First-principles data

Task: estimate the SevenNet-0 (machine-learned potential) result for CaGeCO (R3m) (remark: doubtful: it relaxed to a cell whose proportions differ from the given one's by over 8%).
Answer: softest optical mode frequency at q = 0 (negative if unstable) -167.8 cm-1

Q: What does LDA give for La2RuCoO6 (Fm-3m)?
A: The softest optical mode frequency at q = 0 (negative if unstable) is -202.7 cm-1.

Q: What does rigid-ion Morse (force field) give for ZrTiO4 (zirconium titanate) (Cmmm) (under uniaxial strain of +1.5% in the [001] direction, other dimensions fixed)?
A: The softest optical mode frequency at q = 0 (negative if unstable) is 178.9 cm-1.

Q: What does MACE-MPA-0 (machine-learned potential) give for NbZrTi2O8 (Pmm2)?
A: The softest optical mode frequency at q = 0 (negative if unstable) is -133.6 cm-1.

Task: estimate the MACE-MPA-0 (machine-learned potential) result for CoPd2Si6 (P-3m1) (remark: doubtful: it relaxed to a cell whose proportions differ from the given one's by over 8%).
Answer: softest optical mode frequency at q = 0 (negative if unstable) 22.37 cm-1

Q: What does PET-OMAD-S (machine-learned potential) give for B2 MgLa (Pm-3m) ((001)-plane biaxial strain: -2%)?
A: The softest optical mode frequency at q = 0 (negative if unstable) is 188.1 cm-1.

Task: estimate the PET-OMat-S (machine-learned potential) result for MnFe2Co3 (Cmmm).
Answer: softest optical mode frequency at q = 0 (negative if unstable) 128.9 cm-1

Task: estimate the PBEsol result for tetragonal tungsten disilicide (I4/mmm) (under biaxial strain of -1.5% in the (100) plane, other dimensions fixed).
Answer: softest optical mode frequency at q = 0 (negative if unstable) 277.1 cm-1

Task: estimate the PBEsol result for In2GaN2Sb (Imm2).
Answer: softest optical mode frequency at q = 0 (negative if unstable) 67.30 cm-1

Task: estimate the PET-OMAD-S (machine-learned potential) result for Ti2Al3C4 (P63/mmc).
Answer: softest optical mode frequency at q = 0 (negative if unstable) 88.04 cm-1

Task: estimate the MACE-MPA-0+D3(BJ) (machine-learned potential) result for Ta3VO10 (Pm).
Answer: softest optical mode frequency at q = 0 (negative if unstable) -540.2 cm-1

Task: estimate the PBEsol result for SnSiO4 (F-43m).
Answer: softest optical mode frequency at q = 0 (negative if unstable) -117.3 cm-1, average electronic part of the relative permittivity 2.234, directionally averaged long-wavelength refractive index 1.495 and optical birefringence (extraordinary minus ordinary) 0.000

Q: What does PET-MAD-S 1.6 (machine-learned potential) give for α-titanium ((0001)-plane biaxial strain: +0.8%)?
A: The softest optical mode frequency at q = 0 (negative if unstable) is 115.5 cm-1.

Task: estimate the PBEsol result for HfAl (P-6m2).
Answer: softest optical mode frequency at q = 0 (negative if unstable) 146.5 cm-1

Task: estimate the PET-MAD-S 1.6 (machine-learned potential) result for Sn5C4Ge (R3m) (remark: doubtful: it relaxed to a cell whose proportions differ from the given one's by over 8%).
Answer: softest optical mode frequency at q = 0 (negative if unstable) 40.46 cm-1

Task: estimate the GFN1-xTB (tight binding) result for Al4P3N (P-43m).
Answer: softest optical mode frequency at q = 0 (negative if unstable) 122.1 cm-1

Task: estimate the MACE-MPA-0 (machine-learned potential) result for ScInN2 (R-3m) (under biaxial strain of +2% in the (0001) plane, other dimensions fixed).
Answer: softest optical mode frequency at q = 0 (negative if unstable) 79.28 cm-1

Task: estimate the PBE result for ZrB2 (zirconium diboride) (P6/mmm) (same cell size and shape as AlB2).
Answer: softest optical mode frequency at q = 0 (negative if unstable) 569.5 cm-1

Task: estimate the r2SCAN result for löllingite-type ruthenium diarsenide (under uniaxial strain of +1.5% in the [010] direction, other dimensions fixed).
Answer: softest optical mode frequency at q = 0 (negative if unstable) 133.2 cm-1

Q: What does PBE give for TaMo (Pm-3m) (+0.5% biaxial strain in the (111) plane)?
A: The softest optical mode frequency at q = 0 (negative if unstable) is 218.0 cm-1.

Q: What does MACE-MPA-0 (machine-learned potential) give for YScNi2Ga10 (Pmmm)?
A: The softest optical mode frequency at q = 0 (negative if unstable) is 51.95 cm-1.

Q: What does MACE-MPA-0 (machine-learned potential) give for Ga2AlP2As (P3m1)?
A: The softest optical mode frequency at q = 0 (negative if unstable) is 72.99 cm-1.

Q: What does PBEsol give for InGaAlN3 (P3m1)?
A: The softest optical mode frequency at q = 0 (negative if unstable) is 91.99 cm-1.

Task: estimate the PBEsol result for LaCr2B6 (Immm).
Answer: softest optical mode frequency at q = 0 (negative if unstable) 179.6 cm-1

Q: What does PBE give for TiNi2Zn (Pmmm)?
A: The softest optical mode frequency at q = 0 (negative if unstable) is 151.8 cm-1.

Task: estimate the PBEsol result for Rb2CaH4 (I4/mmm) (under biaxial strain of -3% in the (110) plane, other dimensions fixed).
Answer: softest optical mode frequency at q = 0 (negative if unstable) 59.83 cm-1

Task: estimate the RPBE result for SnSi3 (P-3m1) ((10-10)-plane biaxial strain: -1.5%).
Answer: softest optical mode frequency at q = 0 (negative if unstable) 45.26 cm-1

Task: estimate the MACE-MPA-0 (machine-learned potential) result for NaScZr2O6 (Amm2).
Answer: softest optical mode frequency at q = 0 (negative if unstable) -51.17 cm-1

Q: What does PBEsol give for GeSi4 (R3m)?
A: The softest optical mode frequency at q = 0 (negative if unstable) is 61.54 cm-1.

Task: estimate the PBE result for NbP (I41md) (at 7.5 GPa).
Answer: softest optical mode frequency at q = 0 (negative if unstable) 184.3 cm-1

Q: What does PET-MAD-S 1.6 (machine-learned potential) give for TiSiC2 (P63mc) ((0001)-plane biaxial strain: +3%)?
A: The softest optical mode frequency at q = 0 (negative if unstable) is 129.4 cm-1.

Task: estimate the MACE-MPA-0 (machine-learned potential) result for Hf2Ta3WC6 (Cm).
Answer: softest optical mode frequency at q = 0 (negative if unstable) 59.52 cm-1